DFT results

## CaCuH3 (space group Pm-3m)
r²SCAN results
DOS within ~0.2 eV of EF: 0.033 states/eV per atom

## CaF2-type CoSi2, (001) plane strained biaxially by +2.4%
r²SCAN results
DOS within ~0.2 eV of EF: 0.331 states/eV per atom
average Fermi velocity: 7.604 10⁵ m/s
strain-induced change in total energy: 9.919 meV atom⁻¹
mean in-plane stress (negative in compression): 5.505 GPa

## BiSe4V (space group P-6m2, no. 187)
PBE+D3(BJ) results
DOS within ~0.2 eV of EF: 0.539 states/eV per atom
spin polarization near the Fermi level: -10.79 %
largest local magnetic moment (spin contribution): 1.018 μB

## MnSe (space group P63/mmc, no. 194), 16 GPa
GGA-PBEsol results
remark: not the ground state
DOS within ~0.2 eV of EF: 0.617 states/eV per atom
average Fermi velocity: 3.733 10⁵ m/s
spin polarization near the Fermi level: -24.15 %
largest local magnetic moment (spin contribution): 1.916 μB

## MnO2S2Ta (space group Pm, no. 6), 8 GPa
PW91 results
DOS within ~0.2 eV of EF: 0.218 states/eV per atom
spin polarization near the Fermi level: 79.25 %
largest local magnetic moment (spin contribution): 3.700 μB

## YC6 (space group Pm-3m)
rSCAN results
DOS within ~0.2 eV of EF: 0.283 states/eV per atom

## Mn (space group Im-3m, no. 229)
GGA-PBE results
remark: not the ground state
DOS within ~0.2 eV of EF: 2.045 states/eV per atom
average Fermi velocity: 2.615 10⁵ m/s
spin polarization near the Fermi level: 52.36 %
isotropic shear modulus μ (Hill approximation): 54.46 GPa
Hill-averaged Young's modulus: 151.8 GPa
elastic stiffness c11: 250.9 GPa
observed: Mn (I-43m): Young's modulus = 208 GPa; Mn (α, I-43m): shear modulus = 79.5 GPa

## ReSe4V (space group P-6m2, no. 187), cell parameters taken from WReSe4
r2SCAN+rVV10 results
DOS within ~0.2 eV of EF: 0.518 states/eV per atom
spin polarization near the Fermi level: 22.33 %
largest local magnetic moment (spin contribution): 0.928 μB

## GaSbCl (space group P-3m1)
LDA results
DOS within ~0.2 eV of EF: 0.336 states/eV per atom

## Ge3NiPd5 (space group Amm2, no. 38), (001) plane strained biaxially by -2.4%
GGA-PBEsol results
DOS within ~0.2 eV of EF: 0.231 states/eV per atom
strain-induced change in total energy: 9.563 meV atom⁻¹
mean in-plane stress (negative in compression): -4.548 GPa

## Mo2Nb (space group P-3m1, no. 164), (0001) plane strained biaxially by +3.6%
WC results
DOS within ~0.2 eV of EF: 0.585 states/eV per atom
average Fermi velocity: 7.176 10⁵ m/s

## AgPt2Ti (space group P4/mmm, no. 123)
GGA-PBEsol results
DOS within ~0.2 eV of EF: 1.055 states/eV per atom
average Fermi velocity: 2.191 10⁵ m/s
spin polarization near the Fermi level: 46.21 %
largest local magnetic moment (spin contribution): 0.487 μB
isotropically averaged Drude plasma energy: 3.647 eV
ab-plane unscreened plasma frequency: 3.241 eV

## AsGa2Sb (space group R3m, no. 160), +4.5% [0001] uniaxial strain, lateral dimensions fixed
GGA-PBE results
DOS within ~0.2 eV of EF: 0.037 states/eV per atom

## Pb3Ge5 (space group Cm)
LAK results
DOS within ~0.2 eV of EF: 0.399 states/eV per atom

## Co3Al5 (space group Pm), +2% biaxial strain in the (001) plane
GGA-PBE results
DOS within ~0.2 eV of EF: 0.691 states/eV per atom

## PtNiSi2 (space group Pmn21), +3% uniaxial strain along [010]
GGA-PBE results
DOS within ~0.2 eV of EF: 0.286 states/eV per atom